(101) surface of α-cristobalite SiO$_2$ with 4.9 Q³ silanols/nm², band of the O-H stretch of OH bonded to Hf and Si (one mode per cell) at the reacting site before the step Hf-O-H* + ZnEt2 → Hf-O-ZnEt* + C2H6 (earlier: HfCl4 binds at O-H and loses Cl as HCl, then H2O replaces the grafted group's Cl with OH, releasing HCl (three times)), lateral cell size 1.6 nm²
functional: DFT (PBEsol)
remark: such values missed their lab check in r2SCAN+rVV10
ν̃_harm: 3541 cm⁻¹